Within rev-vdW-DF2, the dissociation of adsorbed CH3CH2OH into CH2CH2OH* and H* on Ru(0001) carrying 0.6 p-cymene per nm² (1.59 nm² cell, cymene: p-cymene) (remark: this method missed its lab check on clean surfaces' barriers; any barrier to entering the layer is left out) is found to have a transition-state energy relative to the gas-phase reactant of -0.07 eV.